First-principles data

Zn$_{6}$Au$_{3}$La$_{2}$ [P31m], neutral vacant Au site, 33 atoms per supercell, pure elements as reference; r2SCAN meta-GGA; formation energy 1.56 eV
ZnBa$_{2}$Si$_{3}$ [Fmmm], neutral vacant Ba site (next to 8 Si and 4 Zn), 24 atoms per supercell, pure elements as reference; r2SCAN meta-GGA; formation energy 2.43 eV
Mn$_{6}$N [C2/m], neutral C interstitial, Mn-rich environment, 28 atoms per supercell; r2SCAN meta-GGA; formation energy 0.11 eV
Pb2Sn8Se5Te5 [P1], neutral Pb vacancy (next to 5 Se and 1 Te), 40-atom cell, from the pure elements; DFT (PBEsol); formation energy 0.99 eV